Calculated properties

crystal; case; functional; remark; result
reaction in which H2O2 oxidises the Ge–Ge bond of the germanium model fragment Ge(OH)3-GeH3 in an aqueous medium; 1 M etchant, +3 explicit H2O, multi-step oxidation; ωB97M-V/C-PCM//B3LYP-D4; "this method missed its lab check; the change with temperature is unreliable; ωB97M-V's barriers for Ge and SiGe are far above those from measured etch rates"; lg(k/s⁻¹) per bond from Eyring theory at 80 °C and c(etchant) = 1 mol/L -5.4
otherwise clean Si(001)-(2×1) surface; "band of the Si-Si stretch of SiH bonded to Ge and two Si (mixed with the motion of the slab's own bonds; one mode per cell) at the reacting site after the step SiH2* → SiH* + H* (bridging neighbouring atoms of two dimers in one row (Si and Ge)), lateral cell size 2.4 nm²"; rev-vdW-DF2; "not checked against measurements; the product may have lower forms"; per-cell infrared absorption intensity for light polarized normal to the surface 0.0 km/mol
MoF5_ads on molybdenum (110); -; rev-vdW-DF2; some starts fell apart, so it may be short-lived; "change in zero-point energy upon adsorption 0.01 eV; net QTAIM charge on the adsorbate -1.51 e; work function change upon adsorption at one adsorbate per 1.12 nm² 1.01 eV; upper end of the adsorbate's harmonic vibrational spectrum 597 cm⁻¹"
zincblende GeSi; Y_Si center, μi = μi(pure element) for every species; rev-vdW-DF2 with HSE06 band edges; "not converged with the cell's size; not checked against measurements"; "formation energy for EF in the middle of the band gap 1.35 eV; equilibrium charge state for a mid-gap Fermi level -1 e"
gas-phase dissociative ionization e⁻ + BMe(NEt2) → BMe⁺ + NEt2 + 2 e⁻; -; B2GP-PLYP-D3(BJ)//ωB97X-D3(BJ); not checked against measurements; minimum energy thermochemically required for the reaction at 0 K 12.80 eV
amorphous Ga2O3; "O atom (neighbours Ga at 1.88 Å (which has 5 O), Ga at 1.91 Å (6 O), Ga at 1.94 Å (4 O); 2.69 Å from the defect) at an O vacancy (charge +1; the missing O was bonded to 3 Ga; nearest metals Ga at 1.7 Å, Ga at 1.7 Å, Ga at 2.5 Å, Ga at 3.1 Å and Ga at 3.1 Å)"; HSE06 on r²SCAN geometries; "not checked against measurements; a learned potential made the glass; this form is never the stable one in HSE06"; "¹⁷O isotropic hyperfine coupling constant -110 MHz; principal ¹⁷O hyperfine coupling constant of smallest magnitude -91.0 MHz; ¹⁷O hyperfine coupling Ayy (intermediate-magnitude principal value) -92.0 MHz; principal value of A(¹⁷O) with the largest magnitude -148 MHz"
bare W(110); "surface W atom (bonded to 10 W, and to S of the adsorbate; level with the adsorbate-free surface's top heavy atom; one of 3 alike) beside reacted H2S (split into S (on W) and 2 × H (on W)), coverage 0.88 per nm²"; RPBE ΔSCF on r²SCAN+rVV10 geometries; "its lab check passed, but had no case like this; other products may be lower"; "EB(W 4f7/2) (EF = 0, calibrated to one experimental line) 31.27 eV; W 4f7/2 relative binding energy (substrate line set to zero) -0.12 eV"
polar orthorhombic (Pca21) Hf0.5Zr0.5O2 with Sr on 3.12% of the cation sites and compensating vacancies on 1.56% of the O sites; (111) film at -2% biaxial strain, one quasi-random Zr16Hf15SrO63 cell, single domain, axis 1 the long one and 3 along the polarization as counted from fluorite; PBEsol; not checked against measurements; "elastic constant C44 85 GPa; elastic constant C55 87 GPa; elastic constant C66 120 GPa"
amorphous phase of In-Ga-Zn-O with 1:4:1 cation stoichiometry; "Zn atom (neighbours O at 1.91, 1.95, 1.95 and 1.99 Å; nearest metal Zn at 2.86 Å; 6.14 Å from the defect) at an O vacancy holding one H (charge 0; as H on metal; the missing O was bonded to 2 Ga; nearest metals Ga at 1.8 Å, Ga at 2.5 Å, Zn at 2.7 Å, Ga at 2.8 Å and Zn at 3.0 Å)"; r²SCAN; "a learned potential made the glass; this form is never the stable one in HSE06"; "integrated s spin density within the atom's PAW sphere 0.002 electrons; p contribution to the atom's net spin in its projector augmented-wave (PAW) sphere 0.002 electrons; d-projected spin population within the atomic PAW sphere 0.002 electrons"
Cd adatom on free-standing graphene with a hexavacancy (one six-membered ring missing) whose 6 rim atoms are replaced by O; -; rev-vdW-DF2 on r²SCAN+rVV10 geometries; the same calculation in r2SCAN+rVV10 missed its lab check; "maximum binding energy over all sites, relative to the free atom (positive = bound) 0.15 eV; saddle-point energy for permeation relative to the free atom 0.60 eV; energy at the global minimum site vs. adatom on the pristine sheet -0.01 eV; transition-state energy for passing through the sheet, relative to an adatom on the pristine sheet 0.74 eV"
the reaction CH3C(CH2)OH* → CH3C(CH)OH* + H* on Ru(10-11); -; harmonic transition-state theory on r²SCAN+rVV10//rev-vdW-DF2; the same calculation in rev-vdW-DF2 missed its lab check on barriers; "log10 k_fwd (s⁻¹) at 200 °C 10.5; log10 k_fwd (s⁻¹) at 300 °C 11.0; log10 k_fwd (s⁻¹) at 400 °C 11.3; log10 of the reverse rate constant in s⁻¹ at 300 °C, per site at unit coverages 5.1; log₁₀ of the surface reaction probability per collision from the gas phase at 300 °C 0.0"
SiH2Cl2 adsorbed on Si-terminated IrSi(011) (axes b < a < c); -; detailed balance with unit sticking on r²SCAN+rVV10//rev-vdW-DF2; "the same calculation in rev-vdW-DF2 missed its lab check on binding energies; some starts fell apart, so it may be short-lived"; "log₁₀ of the desorption rate coefficient in s⁻¹ at 200 °C 10.9; log₁₀ of the desorption rate coefficient in s⁻¹ at 300 °C 11.7; log₁₀ of the desorption rate coefficient in s⁻¹ at 400 °C 12.2"